When Pt on Li's site in ferroelectric LiNbO3 [R3c] is calculated with HSE06 (remark: this charge state isn't settled), the nearest-neighbour distance d_NN of Pt (neighbour: O), charge +1 is 2.04 Å, the displacement of Pt from the lattice site in charge state +1 is 0.24 Å, the nearest-neighbour distance d_NN of Pt (neighbour: O), charge -1 is 1.99 Å, the displacement of Pt from the lattice site in charge state -1 is 0.90 Å, the nearest-neighbour distance d_NN of Pt (neighbour: O), charge -2 is 1.99 Å and the displacement of Pt from the lattice site in charge state -2 is 0.91 Å.